Calculated properties

We ran HSE06 hybrid DFT on TaCu₃Po₄ (#215) and found that its calculated least direct gap is 1.98 eV and its calculated band gap with spin-orbit coupling is 1.02 eV.
When Nb₂S (011) (#63) is calculated with r2SCAN+D4, the surface energy is 1.9 J/m².
When Cd₂ScTaO₆ (#163) is calculated with HSEsol, the calculated least direct gap is 4.47 eV, the density is 7.36 g/cm³ and the energy above competing phases is 50 meV/atom.
When ScVRu₂ (#123) is calculated with r2SCAN meta-GGA, the formation energy is -0.5 eV per atom.
We ran DD-RSH-CAM with spin-orbit coupling on Mg₂CdTe₃ (#9) and found that its calculated excess of the least direct gap over the band gap by DD-RSH-CAM is 0.00 eV.
When GaAlN₂ (#26) is calculated with r2SCAN+rVV10, the volume is 11 Å³ per atom.
We ran HSE06+D3 on CdZnTe₂ (#122) and found that its net magnetic moment is 0.0 μB per atom.
When Li12Mg3Hf2Zr7N18 (C2/m) (start: r²SCAN) is calculated with GW (G₀W₀@r2SCAN), the calculated band gap is 2.6 eV.